Calculated properties

Within r2SCAN, Rh$_{2}$Cm$_{5}$O$_{12}$ (C2/m, monoclinic) is found to have a nearest neighbours (Rh–O) of 1.97 Å and a nearest neighbours (Cm–O) of 2.34 Å.